Computed values

Al2SbAs (space group P-4m2), Ge on Sb's site, an ordered alloy, with the pure elements as reservoirs by HSE06 hybrid DFT (remark: not converged with the cell's size; not checked against measurements) => E_f(q = 0, EF = E_VBM) 1.29 eV
hydroxylated (0001) surface of hexagonal La₂O₃ with 10.0 OH groups per nm², reaction O-H* + O-La(C5H5)2* → (O)2La(C5H5)* + CpH (later ligand exchange; following O-H* + LaCp3 → O-La(C5H5)2* + CpH; the grafted La is bonded to one O and two OH of the surface), 1.20 nm² cell by transition-state theory on r2SCAN+rVV10 (remark: this method missed its lab check on barriers; the products lie above the transition state) => log10 of the rate constant in s⁻¹ at 100 °C -0.7, log10 of the rate constant in s⁻¹ at 200 °C 2.2, log10 of the rate constant in s⁻¹ at 300 °C 4.0, log10 of the rate constant in s⁻¹ at 400 °C 5.3
amorphous In-Ga-Zn oxide (In:Ga:Zn = 1:3:6), 84 O atoms, defect-free, quenched sample 7 by LAK on r2SCAN geometries (remark: such values missed their lab check; a learned potential made the glass) => avg. ¹⁷O QCC magnitude (C_Q, all sites) 3.59 MHz, site-averaged magnitude of the ¹⁷O NMR quadrupolar coupling C_Q (48 sites with 3 metal atoms in the first coordination shell) 4.49 MHz, site-averaged magnitude of the ¹⁷O NMR quadrupolar coupling C_Q (35 sites with 4 metal atoms in the first coordination shell) 2.36 MHz
an N dangling bond (backed by two Si) with S in place of the N near the interface of Si2N2O on Si(001), 0.4 Å into the amorphous Si2N2O from interface 1 by HSE06 hybrid DFT (remark: one site in one model; shallow levels aren't counted) => thermodynamically stable charge state across the entire band gap of Si 0.00 e
gaseous Pt(NH2NH)F5 by ωB97M-V//ωB97X-D3(BJ) (remark: a species has a lower, rearranged form) => GS spin multiplicity 3
the aqueous oxidation of the In-As bond of In(OH)2(H2O)-AsH2 (a cluster model of InAs) by H2O2 with H3O⁺, 3 further explicit waters, etchant at 1 mol/L, its parts already together, a second alternative to the lowest path found, multistep oxidation by ωB97M-V/SMD//B3LYP-D4 (remark: this method missed its lab check; probably too high, as this functional overestimates saddles with a long O-O bond; the metal has fewer neighbors than in many solids, so may react far more easily than its film; the metal may hold too few waters; ωB97M-V's barriers on metals are below measured ones) => free energy of activation ΔG_act (25 °C, max. rise from reactants or any prior minimum) 119.0 kJ/mol
N₂/Ru(0001) precovered with dmbd at a density of 1.3 nm⁻², 1.59 nm² cell, dmbd: 2,3-dimethylbutadiene by rev-vdW-DF2 (remark: this method missed its lab check on clean surfaces) => E_ads (negative if bound) -0.82 eV
molybdenum (space group Im3̄m, no. 229), W_Mo-C_i pair, 108-site supercell, 4.84 Å apart, sharing 1 host neighbour, C beside 6 Mo by r2SCAN meta-GGA (remark: not checked against measurements) => pair binding energy (positive when binding is favorable) 0.016 eV
wurtzite AlN co-doped with 12.5% Mg and 12.5% Zr on the cation sublattice, with the dopants restricted to every other basal plane, stress-free, Al36Mg6Zr6N48 cell, uniform polarization reversal through the layered hexagonal structure by HSE06 on r2SCAN+rVV10 geometries (remark: not checked against measurements) => energy barrier for polarization reversal 146.7 meV per formula unit
wurtzite AlN (space group P63mc), Ge on Al's site next to interstitial N, charge -1, spin 1/2, about Cs symmetry, nucleus: N with 4 Al at 1.87 to 1.90 Å, 3.24 Å from the atom with the most spin by HSE06 hybrid DFT (remark: this charge is never the stable one) => PAW-sphere p spin population of the atom 0.012 electrons
gas-phase ligand-exchange reaction Ti(CH₃CH(CH₃)O)4 + Al(CH₃)₃ → Ti(CH₃CH(CH₃)O)3(CH₃) + Al(CH₃CH(CH₃)O)(CH₃)₂ by collision-limit rate theory on PW6B95-D3(BJ)//ωB97X-D3(BJ) (remark: not checked against measurements; no saddle was found, and the real rate may be far lower; the pair may be trapped as a complex) => base-10 logarithm of an upper limit to the limiting high-pressure rate constant k∞ in cm³ molecule⁻¹ s⁻¹ at 100 °C -10.3, base-10 logarithm of an upper limit to the limiting high-pressure rate constant k∞ in cm³ molecule⁻¹ s⁻¹ at 200 °C -10.0, base-10 logarithm of an upper limit to the limiting high-pressure rate constant k∞ in cm³ molecule⁻¹ s⁻¹ at 300 °C -9.7, base-10 logarithm of an upper limit to the limiting high-pressure rate constant k∞ in cm³ molecule⁻¹ s⁻¹ at 400 °C -9.6
Ca- and Ta-codoped o-HfO₂ (Pca2₁), Ca at 3.12% and Ta at 6.25% of the cation sublattice, stress-free, one quasi-random Hf29Ta2CaO64 cell, single domain, axis 1 the long one and 3 along the polarization as counted from fluorite by DFT-LDA (remark: not checked against measurements) => second-order elastic constant C11 420 GPa, second-order elastic constant C22 410 GPa, second-order elastic constant C33 393 GPa, second-order elastic constant C23 138 GPa, second-order elastic constant C13 133 GPa, second-order elastic constant C12 169 GPa
rutile titanium dioxide, Zn_Ti defect by DD-RSH-CAM (remark: a further charge may be stable) => highest thermodynamically stable charge state 2 e, minimum stable charge q_min -2 e
cubic yttrium oxide, F_O–F_O, charge -1, spin 1/2, about C1 symmetry, nucleus: Y with 6 O at 2.24 to 2.37 Å, 3.74 Å from the atom with the most spin by HSE06 hybrid DFT (remark: hardly checked against measurements for such a metal; the orbital term is left out, and may be large; the isotropic part lacks core polarization) => ⁸⁹Y isotropic hyperfine coupling constant -17.2 MHz, Y-89 axial HFCC b (A∥ = a_iso + 2b) -2.64 MHz
m-hafnium oxide, Sc_Hf–Sc_Hf, charge -1, spin 1/2, about C1 symmetry, nucleus: Sc with 7 O at 2.06 to 2.26 Å, part of the defect, 2.14 Å from the atom with the most spin by HSE06 hybrid DFT (remark: this charge is never the stable one) => integrated spin magnetization in the atom's Voronoi volume -0.011 electrons, l = 0 projected spin population in the atom's PAW sphere -0.001 electrons, PAW-sphere p spin population of the atom -0.002 electrons, d-projected spin magnetization within the atom's PAW sphere -0.012 electrons
amorphous SiOCN with 11% H (modelled as Si40O40N18C10H14), reaction Si-O + CH3OH → Si-OCH3 + H-O of one molecule with one Si-O bond, at one 1.62 Å bond picked as typical, with the attacked Si bonded to 2 O and 2 N, and the leaving O to 2 Si at an angle of 130° to the bond, in the product by r2SCAN+rVV10 (remark: the glass is a bond-switching model) => Si–O distance for the scissile bond (attacked to departing atom) 2.22 Å, separation between the Si under attack and the incoming molecule's O 1.65 Å, O(molecule)–H(transferred) distance 3.19 Å, distance between the leaving O and the transferred H 0.97 Å
Si dangling bond (O_3≡Si•) near the interface of nitrided SiO₂ on Si-strained Si₀.₇₅Ge₀.₂₅(110), 6.1 Å into the amorphous SiO2 from interface 1, total charge 0, reaction: Si• + HF → Si-F + H by HSE06 + transition-state theory with a kT/h prefactor (remark: one path at one site in one model; the released atom ends up bonded, not free; not checked against measurements) => log10(k_reverse [s⁻¹]) at 125 °C, incl. ZPE -19.2, log10(k_reverse [s⁻¹]) at 400 °C, incl. ZPE -5.8
SiHCl₂ adsorbate on the Si-terminated (011) surface of IrSi (axis setting b < a < c) precovered with 5.1 F atoms per nm², 1.57 nm² cell by RPBE//rev-vdW-DF2 (remark: the same calculation in rev-vdW-DF2 missed its lab check on clean surfaces) => E_f [HCl(g)/SiH₄(g)/H₂(g) reference] -1.49 eV
alpha-Al2O3 (space group R-3c), Mg on Al's site next to N on O's site, charge 0, spin 1, about C1 symmetry, nucleus: O with 4 Al at 1.86 to 1.99 Å, 2.58 Å from the atom with the most spin by HSE06 hybrid DFT => ¹⁷O principal hyperfine coupling constant (smallest in magnitude) -1.25 MHz, ¹⁷O principal hyperfine coupling constant (middle by magnitude) -1.32 MHz, ¹⁷O A-tensor eigenvalue of largest magnitude -16.2 MHz, core-polarization contribution to the ¹⁷O isotropic hyperfine coupling constant 3.79 MHz
amorphous W₂C with one added P atom, relaxed from the largest voids, mean over sites by PBEsol on r2SCAN geometries (remark: the same calculation in r2SCAN missed its lab check; a learned potential made the glass; the glass settled further at some sites; single hops understate the barrier to diffusion) => lowest hopping barrier (single jump) 1.73 eV
reactant complex of the gas-phase oxidative addition Cu(hfac) + CH3OH → CuH(CH3O)(hfac), singlet; hfac: hexafluoroacetylacetonate by PBE0-D3(BJ)//ωB97X-D3(BJ) (remark: not checked against measurements) => relative enthalpy at 298 K (vs. separated reactants) -86.9 kJ/mol
gaseous GaMe2(acac), name: (acetylacetonato)dimethylgallium by G0W0@ωB97X-D3(BJ)//ωB97X-D3(BJ) (remark: not checked against measurements) => vertical ionization energy from occupied level 8 (counted from the HOMO, degenerate levels as one) 13.5 eV, vertical ionization energy from occupied level 9 (counted from the HOMO, degenerate levels as one) 13.6 eV, vertical ionization energy from occupied level 10 (counted from the HOMO, degenerate levels as one) 13.9 eV, vertical ionization energy from occupied level 11 (counted from the HOMO, degenerate levels as one) 14.6 eV, vertical ionization energy from occupied level 12 (counted from the HOMO, degenerate levels as one) 14.6 eV, vertical ionization energy from occupied level 13 (counted from the HOMO, degenerate levels as one) 14.9 eV
decomposition of AlH(CH₃)₂* to Al(CH₃)₂* + H* over aluminum-terminated Al₃Ti(110) with preadsorbed bromine (8.6 atoms/nm²), 1.4 nm² cell by RPBE//rev-vdW-DF2 (remark: the layer has a lower arrangement that the search missed; the surface itself rearranges; counts from the reactant's rearranged layer; may include a further rebuilding of the surface; a lower path, on which other bonds change too, may exist; any barrier to entering the layer is left out) => transition-state energy relative to the gas-phase reactant 0.39 eV
GeO2 (space group P42/mnm), cleavage on the (100) plane, rutile-type structure, cut between atomic planes 0.50 Å apart, with O outermost on both sides by r2SCAN meta-GGA (remark: not checked against measurements) => relaxed cleavage energy (sum over both faces, 1×1 cell) 2.38 J/m², ideal work of separation W_sep to create two unrelaxed surfaces 3.61 J/m², critical cleavage stress σc for rigid separation 30.1 GPa, separation δ at maximum traction 0.45 Å, unrelaxed cleavage energy per broken bond 1.43 eV